DFT results

compound; system; method; remark; ΔE, separated reactants → adsorbed products [eV]
amorphous HfO2 surface bearing 6.7 OH groups per nm²; "reaction O-H* + ZrCl4 → O-ZrCl3* + HCl at a full inhibitor layer of butanethiol (bound by BuSH + OH* → C4H9S* + H2O; 3.3 per nm²), less one molecule per cell,, 1.19 nm² cell"; optB88-vdW//r²SCAN+rVV10; "not checked against measurements; one patch of a glass that a learned potential made"; -0.83